{"formula": "SrBe3O4", "sg": "P-62c", "xc": "HSE06", "complexity factor of the electrons in HSE06": 1, "electron mass in HSE06, in the lightest direction [mₑ]": 0.47, "electron mass in HSE06, in the heaviest direction [mₑ]": 0.57, "least vertical distance from the electrons' band to the next, near its edge, in HSE06 [eV]": 0.65, "assured complexity factor of the electrons in HSE06": 1, "assured density-of-states mass of the electrons in HSE06 [mₑ]": 0.49}
{"formula": "WSiO5", "sg": "C2/c", "xc": "HSE06", "complexity factor of the electrons in HSE06": 3.5, "electron mass in HSE06, in the lightest direction [mₑ]": 0.58, "electron mass in HSE06, in the heaviest direction [mₑ]": 13.25, "least vertical distance from the electrons' band to the next, near its edge, in HSE06 [eV]": 0.31, "assured complexity factor of the electrons in HSE06": 3.3, "assured density-of-states mass of the electrons in HSE06 [mₑ]": 2.54}
{"formula": "Ga₂Mg₃BaGe₂O₁₀Cl₂", "sg": "P2₁/m", "xc": "HSE06", "complexity factor of the electrons in HSE06": 1, "electron mass in HSE06, in the lightest direction [mₑ]": 0.37, "electron mass in HSE06, in the heaviest direction [mₑ]": 0.41, "least vertical distance from the electrons' band to the next, near its edge, in HSE06 [eV]": 0.29, "assured complexity factor of the electrons in HSE06": 1, "assured density-of-states mass of the electrons in HSE06 [mₑ]": 0.38}
{"formula": "ZnMg₄O₅", "sg": "Cmcm", "xc": "HSE06", "complexity factor of the electrons in HSE06": 1, "electron mass in HSE06, in the lightest direction [mₑ]": 0.34, "electron mass in HSE06, in the heaviest direction [mₑ]": 0.37, "least vertical distance from the electrons' band to the next, near its edge, in HSE06 [eV]": 1.61, "assured complexity factor of the electrons in HSE06": 1, "assured density-of-states mass of the electrons in HSE06 [mₑ]": 0.34}
{"formula": "Zn4B6O13", "sg": "I-43m", "xc": "HSE06", "complexity factor of the electrons in HSE06": 1, "electron mass in HSE06, in the lightest direction [mₑ]": 0.68, "electron mass in HSE06, in the heaviest direction [mₑ]": 0.68, "assured complexity factor of the electrons in HSE06": 1, "assured density-of-states mass of the electrons in HSE06 [mₑ]": 0.65, "least vertical distance from the electrons' band to the next, near its edge, in HSE06, up to 5 eV [eV]": 3.81}
{"formula": "ilmenite-type MgGeO3", "sg": "R-3", "xc": "HSE06", "complexity factor of the electrons in HSE06": 1, "electron mass in HSE06, in the lightest direction [mₑ]": 0.34, "electron mass in HSE06, in the heaviest direction [mₑ]": 0.39, "assured complexity factor of the electrons in HSE06": 1, "assured density-of-states mass of the electrons in HSE06 [mₑ]": 0.35, "least vertical distance from the electrons' band to the next, near its edge, in HSE06, up to 5 eV [eV]": 3.15}
{"formula": "YAuO2", "sg": "P63/mmc", "xc": "HSE06", "complexity factor of the electrons in HSE06": 3.8, "electron mass in HSE06, in the lightest direction [mₑ]": 0.34, "electron mass in HSE06, in the heaviest direction [mₑ]": 0.91, "least vertical distance from the electrons' band to the next, near its edge, in HSE06 [eV]": 0.34, "assured complexity factor of the electrons in HSE06": 3.8, "assured density-of-states mass of the electrons in HSE06 [mₑ]": 1.05}
{"formula": "GaCaB₃O₇", "sg": "Cmme", "xc": "HSE06", "complexity factor of the electrons in HSE06": 1, "electron mass in HSE06, in the lightest direction [mₑ]": 0.58, "electron mass in HSE06, in the heaviest direction [mₑ]": 0.63, "least vertical distance from the electrons' band to the next, near its edge, in HSE06 [eV]": 1.04, "assured complexity factor of the electrons in HSE06": 1, "assured density-of-states mass of the electrons in HSE06 [mₑ]": 0.59}
{"formula": "pyrochlore Zr₂Y₂O₇", "xc": "HSE06", "complexity factor of the electrons in HSE06": 0.9, "electron mass in HSE06, in the lightest direction [mₑ]": 0.77, "electron mass in HSE06, in the heaviest direction [mₑ]": 0.77, "least vertical distance from the electrons' band to the next, near its edge, in HSE06 [eV]": 1.93, "assured complexity factor of the electrons in HSE06": 0.9, "assured density-of-states mass of the electrons in HSE06 [mₑ]": 0.73}
{"formula": "CdSrO₂", "sg": "R3̄m", "xc": "HSE06", "complexity factor of the electrons in HSE06": 1, "electron mass in HSE06, in the lightest direction [mₑ]": 0.29, "electron mass in HSE06, in the heaviest direction [mₑ]": 0.31, "assured complexity factor of the electrons in HSE06": 1, "assured density-of-states mass of the electrons in HSE06 [mₑ]": 0.29, "least vertical distance from the electrons' band to the next, near its edge, in HSE06, up to 5 eV [eV]": 4.26}
{"formula": "AuLuO₂", "sg": "P6₃/mmc", "xc": "HSE06", "complexity factor of the electrons in HSE06": 3.4, "electron mass in HSE06, in the lightest direction [mₑ]": 0.36, "electron mass in HSE06, in the heaviest direction [mₑ]": 0.93, "least vertical distance from the electrons' band to the next, near its edge, in HSE06 [eV]": 0.30, "assured complexity factor of the electrons in HSE06": 3.4, "assured density-of-states mass of the electrons in HSE06 [mₑ]": 1.04}
{"formula": "Ga₂Ge₂O₇", "sg": "P2/m", "xc": "HSE06", "complexity factor of the electrons in HSE06": 1, "electron mass in HSE06, in the lightest direction [mₑ]": 0.25, "electron mass in HSE06, in the heaviest direction [mₑ]": 0.31, "least vertical distance from the electrons' band to the next, near its edge, in HSE06 [eV]": 1.06, "assured complexity factor of the electrons in HSE06": 1, "assured density-of-states mass of the electrons in HSE06 [mₑ]": 0.28}
{"formula": "PbAs₂O₆", "sg": "P3̄1m", "xc": "HSE06", "complexity factor of the electrons in HSE06": 1, "electron mass in HSE06, in the lightest direction [mₑ]": 0.37, "electron mass in HSE06, in the heaviest direction [mₑ]": 0.40, "least vertical distance from the electrons' band to the next, near its edge, in HSE06 [eV]": 1.6, "assured complexity factor of the electrons in HSE06": 1, "assured density-of-states mass of the electrons in HSE06 [mₑ]": 0.37}
{"formula": "Nd₂Si₃O₉", "sg": "P6₃/mcm", "xc": "HSE06", "remark": "without spin-orbit coupling", "complexity factor of the electrons in HSE06": 1, "electron mass in HSE06, in the lightest direction [mₑ]": 0.56, "electron mass in HSE06, in the heaviest direction [mₑ]": 0.69, "least vertical distance from the electrons' band to the next, near its edge, in HSE06 [eV]": 0.25, "assured complexity factor of the electrons in HSE06": 1, "assured density-of-states mass of the electrons in HSE06 [mₑ]": 0.62}
{"formula": "Zn₂Mg₅O₇", "sg": "R3̄m", "xc": "HSE06", "complexity factor of the electrons in HSE06": 1.2, "electron mass in HSE06, in the lightest direction [mₑ]": 0.34, "electron mass in HSE06, in the heaviest direction [mₑ]": 2.28, "least vertical distance from the electrons' band to the next, near its edge, in HSE06 [eV]": 1.61, "assured complexity factor of the electrons in HSE06": 1.2, "assured density-of-states mass of the electrons in HSE06 [mₑ]": 0.54}
{"formula": "BeSi4O9", "sg": "Ccc2", "xc": "HSE06", "complexity factor of the electrons in HSE06": 1, "electron mass in HSE06, in the lightest direction [mₑ]": 0.52, "electron mass in HSE06, in the heaviest direction [mₑ]": 0.53, "least vertical distance from the electrons' band to the next, near its edge, in HSE06 [eV]": 1.04, "assured complexity factor of the electrons in HSE06": 1, "assured density-of-states mass of the electrons in HSE06 [mₑ]": 0.52}